DFT results

the second intermediate in the aqueous cleavage of the In-P bond of In(OH)2(H2O)-PH2 (a cluster model of InP) by HF, 6 further explicit waters, etchant at 1 mol/L, a path on which the metal first binds the new group; at this point: with the bond whole and a new group other than water on the metal
functional: ωB97M-V/SMD//B3LYP-D4
In-P Wiberg bond order (bond to the leaving group): 0.44
IAO charge on the central In atom: 1.47 e
leaving-phosphorus IAO charge: 0.20 e
Wiberg bond order of the new In–F bond: 0.37